Crystal, Space group, Theory, Result
Re2RuOs2, Ama2, r2SCAN, ρ 20.04 g/cm^3; energy relative to competing phases 8 meV per atom; E_coh 7.61 eV/atom; density of states at the Fermi energy 0.68 per eV per atom
CsAlW2O8, P-3m1, r2SCAN, ρ 4.95 g/cm^3; energy relative to competing phases 23 meV per atom; E_coh 6.14 eV/atom
MoGa4, Im-3m, r2SCAN, ρ 6.26 g/cm^3; E_coh 3.57 eV/atom; density of states at the Fermi energy 0.04 per eV per atom
CsOs2B2, I4/mmm, r2SCAN+rVV10, ρ 8.64 g/cm^3; energy relative to competing phases 282 meV per atom; E_coh 6.04 eV/atom; density of states at the Fermi energy 0.46 per eV per atom
α-MgPd3, I4/mmm, r2SCAN, ρ 9.40 g/cm^3; energy relative to competing phases -9 meV per atom; E_coh 3.97 eV/atom; density of states at the Fermi energy 0.93 per eV per atom
YMoC, C2/m, r2SCAN, ρ 6.74 g/cm^3; E_coh 5.99 eV/atom; density of states at the Fermi energy 0.559 per eV per atom
Cs2Ba5Au10Sn2, R-3m, PBE, ρ 7.88 g/cm^3; energy relative to competing phases 25 meV per atom; E_coh 3.15 eV/atom; density of states at the Fermi energy 0.53 per eV per atom
Rh2TiAl, Fm-3m, r2SCAN, ρ 8.31 g/cm^3; energy relative to competing phases 18 meV per atom; E_coh 5.85 eV/atom; density of states at the Fermi energy 0.72 per eV per atom